ωB97X-D3(BJ) run on gas-phase reaction Al(CH3CH(CH3)O)(CH3)2 + Si(OH)(NH2)3 → Al(OSi(NH2)3)(CH3)2 + CH3CH(CH3)OH, second reactant: a molecular model of a silanol on nitride; surface modeled: silicon nitride finished: length of the first reactant's aluminum–oxygen bond undergoing reaction = 1.70 angstrom, Al-O Mayer BO (reacting bond, reactant 1) = 1.14, Al partial charge in the first reactant (Hirshfeld scheme) = 0.61 e, length of the reacting H–O bond in the second reactant = 0.96 angstrom, BO_Mayer(H–O) of the reacting bond in reactant 2 = 0.94
PBE0-D3(BJ)//ωB97X-D3(BJ) run on gaseous CH3CF2, name: 1,1-difluoroethyl radical finished: adiabatic ionization potential = 7.77 eV